Computed values

Within r2SCAN-D4//ωB97X-D3(BJ), the gas-phase oxidative addition MoCp2 + H2O → MoHCp2(OH) (remark: the same calculation in ωB97M-V missed its lab check on activation energies) is found to have an activation enthalpy ΔH‡ at 298 K for the singlet pathway from isolated reactants of 28.3 kJ mol⁻¹.